DFT results

bare (100) face of TiN, reaction Ru(tmm)(CO)3 → Ru(tmm)(CO)2* + CO* (Ru(tmm)(CO)3 = tricarbonyl(trimethylenemethane)ruthenium) at a full inhibitor layer of ethanol (bound by EtOH → C2H5O* + ½ H2; 6.7 per nm²), simulation cell cross-section 1.78 nm²; r²SCAN+rVV10; transition-state Bader charge of the reacting Ti atom 1.87 e; transition-state Bader charge of the reacting Ru atom 0.84 e; transition-state Bader charge of the reacting C atom 1.22 e